compound; system; functional; remark; result
amorphous 1:2:1 indium-gallium-zinc oxide; O atom (neighbours Ga at 1.85 Å (which has 5 O), Zn at 1.91 Å (4 O), In at 2.13 Å (7 O)), no defects, quench #2, broadening = 1 eV, energy calibrated to expt. ZnO peak; r2SCAN with a full core hole; "such values missed their lab check; a learned potential made the glass"; "O K-edge XANES onset energy at σ = 0.25 Mb 531.87 eV; O K-edge XAS centroid (528–548 eV) 539.07 eV; O K-edge XAS peak position (1st of 4 peaks) 533.8 eV; energy of the 2nd of 4 peaks in the O K-edge XANES 538.6 eV; energy of the 3rd of 4 absorption maxima at the oxygen K edge 541.9 eV; O K-edge XANES peak energy (peak 4 of 4) 547.0 eV"
amorphous form of InGaZnO4; "O atom (neighbours Ga at 1.85 Å (which has 4 O), In at 2.05 Å (5 O), Zn at 2.09 Å (5 O); 2.68 Å from the defect) at an O vacancy (charge +2; the missing O was bonded to 1 In, 1 Ga and 1 Zn; nearest metals Ga at 2.3 Å, In at 2.5 Å, Zn at 2.7 Å, Ga at 2.7 Å and Ga at 3.2 Å), 1 eV broadening applied, energy calibrant: measured ZnO peak"; LAK with a full core hole on r2SCAN geometries; "such values missed their lab check; a learned potential made the glass"; "O K-edge XANES onset energy at σ = 0.25 Mb 531.26 eV; O K-edge XAS centroid (528–548 eV) 538.54 eV; O K-edge XAS peak position (1st of 4 peaks) 533.3 eV; energy of the 2nd of 4 peaks in the O K-edge XANES 534.9 eV; energy of the 3rd of 4 absorption maxima at the oxygen K edge 539.1 eV; O K-edge XANES peak energy (peak 4 of 4) 544.4 eV"
amorphous In-Zn oxide (In:Zn = 1:3); "O atom (of a hydroxyl; neighbours Zn at 1.98 Å (which has 4 O), In at 2.17 Å (5 O), Zn at 2.33 Å (5 O); H at 0.996 Å; 1.0 Å from the defect) at interstitial H (charge +1; as a hydroxyl; nearest metals Zn at 2.5 Å, In at 2.6 Å, Zn at 2.6 Å, Zn at 2.6 Å and Zn at 2.6 Å), 1 eV broadening, energy scale calibrated to ZnO's measured peak"; LAK with a full core hole on r2SCAN geometries; "such values missed their lab check; a learned potential made the glass"; "O K-edge XANES onset energy at σ = 0.25 Mb 533.57 eV; O K-edge XAS centroid (528–548 eV) 539.34 eV; O K-edge XAS peak position (1st of 2 peaks) 535.2 eV; energy of the 2nd of 2 peaks in the O K-edge XANES 539.0 eV"
amorphous 5:1:6 indium-gallium-zinc oxide; O atom (neighbours Zn at 1.88 Å (which has 4 O), Zn at 2.00 Å (5 O), In at 2.13 Å (7 O), Zn at 2.32 Å (5 O)), no defects, quench #1, broadening = 1 eV, energy calibrated to expt. ZnO peak; r2SCAN with a full core hole; "such values missed their lab check; a learned potential made the glass"; "O K-edge XANES onset energy at σ = 0.25 Mb 531.65 eV; O K-edge XAS centroid (528–548 eV) 538.56 eV; O K-edge XAS peak position (1st of 3 peaks) 533.6 eV; energy of the 2nd of 3 peaks in the O K-edge XANES 539.2 eV; energy of the 3rd of 3 absorption maxima at the oxygen K edge 541.9 eV"
amorphous In-Ga-Zn oxide (In:Ga:Zn = 2:1:2); O atom (neighbours Ga at 1.85 Å (which has 5 O), In at 2.08 Å (5 O), In at 2.24 Å (6 O), Zn at 2.31 Å (5 O)), defect-free, quenched sample 2, 1 eV broadening, energy scale calibrated to ZnO's measured peak; r2SCAN with a full core hole; "such values missed their lab check; a learned potential made the glass"; "O K-edge XANES onset energy at σ = 0.25 Mb 531.82 eV; O K-edge XAS centroid (528–548 eV) 538.74 eV; O K-edge XAS peak position (1st of 3 peaks) 533.5 eV; energy of the 2nd of 3 peaks in the O K-edge XANES 535.2 eV; energy of the 3rd of 3 absorption maxima at the oxygen K edge 539.5 eV"
amorphous form of In2O3; O atom (of those within 4 Å) whose 1s level changes most at an O vacancy (charge +2); r2SCAN with half a core hole; "such values missed their lab check; a learned potential made the glass; some sites aren't minima in HSE06; some sites include a lasting rearrangement of the glass"; "O K-edge XAS onset energy averaged over 16 sites (at a cross section of 0.25 Mb, broadened by 1 eV, aligned to the experimental ZnO peak) 531.06 eV; 16-site minimum of the O K-shell photoabsorption threshold Eth (0.25 Mb crossing, 1 eV smearing, calibrated to the experimental ZnO peak position) 530.34 eV; onset energy E_onset of the O K absorption edge at 0.25 Mb (largest of 16 site values, 1 eV broadening, calibrated against the measured ZnO peak) 531.99 eV; site-to-site variation in the oxygen K-edge onset (1σ, 16 sites) 0.42 eV; arithmetic mean of the oxygen K-edge onsets of the 9 sites whose bonding environment is 3 In (defined at 0.25 Mb, 1 eV spectral broadening, energy axis calibrated with the measured ZnO peak) 530.93 eV; arithmetic mean of the oxygen K-edge onsets of the 7 sites whose bonding environment is 4 In (defined at 0.25 Mb, 1 eV spectral broadening, energy axis calibrated with the measured ZnO peak) 531.23 eV"
non-crystalline In-Ga oxide of metal composition In:Ga = 3:1; "O atom (neighbours Ga at 1.91 Å (which has 4 O), In at 2.18 Å (5 O), In at 2.29 Å (6 O), In at 2.36 Å (6 O); 3.76 Å from the defect) at an O vacancy (charge +2; the missing O was bonded to 2 In and 2 Ga; nearest metals In at 2.2 Å, Ga at 2.4 Å, In at 2.5 Å, Ga at 2.6 Å and Ga at 3.4 Å), 1 eV broadening applied, energy calibrant: measured ZnO peak"; r2SCAN with a full core hole; "such values missed their lab check; a learned potential made the glass; includes a lasting rearrangement of the glass"; "O K-edge XANES onset energy at σ = 0.25 Mb 532.10 eV; O K-edge XAS centroid (528–548 eV) 538.12 eV; O K-edge XAS peak position (1st of 3 peaks) 534.1 eV; energy of the 2nd of 3 peaks in the O K-edge XANES 536.9 eV; energy of the 3rd of 3 absorption maxima at the oxygen K edge 540.6 eV"
amorphous 5:1:3 indium-gallium-zinc oxide; O atom (neighbours Zn at 1.98 Å (which has 6 O), In at 2.07 Å (6 O), In at 2.11 Å (6 O)), no defects, quench #1, broadening = 1 eV, energy calibrated to expt. ZnO peak; r2SCAN with a full core hole; "such values missed their lab check; a learned potential made the glass"; "O K-edge XANES onset energy at σ = 0.25 Mb 531.17 eV; O K-edge XAS centroid (528–548 eV) 538.19 eV; O K-edge XAS peak position (1st of 4 peaks) 532.9 eV; energy of the 2nd of 4 peaks in the O K-edge XANES 536.1 eV; energy of the 3rd of 4 absorption maxima at the oxygen K edge 537.9 eV; O K-edge XANES peak energy (peak 4 of 4) 541.6 eV"
amorphous 2:1:1 indium-gallium-zinc oxide; O atom (neighbours In at 2.07 Å (which has 6 O), In at 2.11 Å (5 O), In at 2.12 Å (5 O)), no defects, quench #4, broadening = 1 eV, energy calibrated to expt. ZnO peak; r2SCAN with half a core hole; "such values missed their lab check; a learned potential made the glass"; "O K-edge XANES onset energy at σ = 0.25 Mb 531.04 eV; O K-edge XAS centroid (528–548 eV) 538.45 eV; O K-edge XAS peak position (1st of 4 peaks) 534.4 eV; energy of the 2nd of 4 peaks in the O K-edge XANES 537.3 eV; energy of the 3rd of 4 absorption maxima at the oxygen K edge 539.4 eV; O K-edge XANES peak energy (peak 4 of 4) 544.4 eV"
amorphous form of Ga2O3; O atom (of those within 4 Å) whose 1s level changes most at an O vacancy (charge +2); r2SCAN with half a core hole; "such values missed their lab check; a learned potential made the glass; some sites aren't minima in HSE06; some sites include a lasting rearrangement of the glass"; "O K-edge XAS onset energy averaged over 16 sites (at a cross section of 0.25 Mb, broadened by 1 eV, aligned to the experimental ZnO peak) 532.84 eV; 16-site minimum of the O K-shell photoabsorption threshold Eth (0.25 Mb crossing, 1 eV smearing, calibrated to the experimental ZnO peak position) 532.07 eV; onset energy E_onset of the O K absorption edge at 0.25 Mb (largest of 16 site values, 1 eV broadening, calibrated against the measured ZnO peak) 533.51 eV; site-to-site variation in the oxygen K-edge onset (1σ, 16 sites) 0.36 eV; spectral center of mass of the oxygen K-edge XAS within 528–548 eV, after 1 eV broadening and alignment to the measured ZnO peak, mean over 16 sites 539.27 eV; centre of gravity of the oxygen K-edge X-ray absorption from 528 to 548 eV, with 1 eV broadening and the energy scale set by the measured ZnO peak, smallest of 16 site values 538.92 eV"
amorphous 1:1:4 indium-gallium-zinc oxide; "O atom (of a hydroxyl; neighbours Ga at 1.94 Å (which has 5 O), Zn at 2.03 Å (4 O); H at 0.968 Å; 0.97 Å from the defect) at interstitial H (charge +1; as a hydroxyl; nearest metals Ga at 2.5 Å, Zn at 2.5 Å, Zn at 2.6 Å, Zn at 2.7 Å and In at 2.8 Å), 1 eV broadening applied, energy calibrant: measured ZnO peak"; LAK with a full core hole on r2SCAN geometries; "such values missed their lab check; a learned potential made the glass"; "O K-edge XANES onset energy at σ = 0.25 Mb 533.21 eV; O K-edge XAS centroid (528–548 eV) 539.57 eV; O K-edge XAS peak position (1st of 5 peaks) 534.6 eV; energy of the 2nd of 5 peaks in the O K-edge XANES 536.7 eV; energy of the 3rd of 5 absorption maxima at the oxygen K edge 538.5 eV; O K-edge XANES peak energy (peak 4 of 5) 542.1 eV"
amorphous 3:1:2 indium-gallium-zinc oxide; O atom (neighbours Zn at 1.90 Å (which has 4 O), In at 2.05 Å (5 O), In at 2.06 Å (6 O)), no defects, quench #1, broadening = 1 eV, energy calibrated to expt. ZnO peak; r2SCAN with a full core hole; "such values missed their lab check; a learned potential made the glass"; "O K-edge XANES onset energy at σ = 0.25 Mb 531.63 eV; O K-edge XAS centroid (528–548 eV) 538.46 eV; O K-edge XAS peak position (1st of 5 peaks) 533.7 eV; energy of the 2nd of 5 peaks in the O K-edge XANES 537.3 eV; energy of the 3rd of 5 absorption maxima at the oxygen K edge 539.4 eV; O K-edge XANES peak energy (peak 4 of 5) 542.0 eV"